First-principles data

the gas-phase dissociative electron attachment e⁻ + CoF(iPr-amd) → CoF + iPr-amd⁻ (iPr-amd: N,N'-diisopropylacetamidinato) was studied in B2GP-PLYP-D3(BJ)//ωB97X-D3(BJ) (remark: not checked against measurements; a ground state's spin is unsure), where its thermochemical threshold energy at 0 K equals 2.42 eV.
Within HISS, a Ga dangling bond with N_3 back-bonding and an added S, near the SiO₂/GaN interface on the polar faces (depth 0.7 Å in the GaN, Ga-polar (0001) face against SiO₂, interface 1) (remark: one site in one model; a lower structure may be missing; the passivant also bonds to other atoms; the passivant doesn't stay bonded at the defect; the defect moves or rebonds away from this site; its rebonding leaves an atom further out short of a bond; its depth differs with its charge; the same calculation in HSE06 missed its lab check) is found to have a transition level above valence band of GaN (+5/+1) of 0.20 eV.
Within rev-vdW-DF2, MoH2Cp2 adsorbed on Mo(321) precovered with 10.8 NH per nm² (supercell area of 1.67 nm²) (remark: this method missed its lab check on clean surfaces; a pose with a barely broken bond is lower; an adsorbed state may be short-lived) is found to have an adsorption energy (negative if bound) of -0.51 eV.
The reaction O(surface) + 2 HBr(g) → 2 Br(surface) + H2O(g) on hexagonal La₂O₃(0001), initially bare, with 1.7 O per nm² each replaced by 2 Br (1.20 nm² supercell) was studied in r²SCAN+rVV10 (remark: not checked against measurements), where its mean reaction energy (from zero up to this coverage) equals -2.85 eV and its mean reaction energy (from 0.8 per nm² up to this coverage) equals -2.85 eV.
Within r²SCAN-D4/SMD//B3LYP-D4, the Si-C bond scission of SiF₃-CH₂OH by water in aqueous solution (cluster model of an as-made or plasma-exposed low-k film) (associative route in pure H₂O, 3 explicit waters in addition to the reactants) (remark: this method missed its lab check) is found to have a Gibbs energy barrier at 25 °C (largest rise from the reactants or any minimum reached first) of 111.7 kJ/mol and a log10 of the Eyring rate per bond in s⁻¹ (25 °C, in pure water) of -6.8.
Within ωB97M-V with measured sublimation enthalpies, the reaction WO2Cl2(g) + H2(g) → W(s) + O2(g) + 2 HCl(g) (remark: this method missed its lab check) is found to have a reaction enthalpy at 298 K of 4.71 eV.
A Mg interstitial defect (Mgᵢ) in Ti₂AlN in P6₃/mmc, #194 was studied in r²SCAN (remark: not checked against measurements; it pushes an atom of Al off its site), where its solution energy (against bulk Mg) equals 3.25 eV.
A Mg–Si defect pair (Mg_Zr–Si_Zr) in monoclinic zirconium oxide in P2₁/c, #14 (charge -1, spin 1/2, about C1 symmetry, nucleus: O with 3 Zr at 2.09 to 2.17 Å, 2.71 Å from the atom with the most spin) was studied in HSE (remark: this charge is never the stable one), where its principal ¹⁷O hyperfine value (smallest in size) equals -1.26 MHz, its principal ¹⁷O hyperfine value (middle in size) equals -1.59 MHz, its principal ¹⁷O hyperfine value (largest in size) equals -20.4 MHz and its core-polarization part of the isotropic ¹⁷O hyperfine coupling equals 5.18 MHz.